Simulation summary

Ca2CuNiSi4 (Imm2, No. 44) / SOGGA (remark: doubtful: it includes the strain energy of another functional's geometry) / energy of mixing from CaNiSi2 and CaCuSi2 in the P63/mmc structure -9.889 meV/atom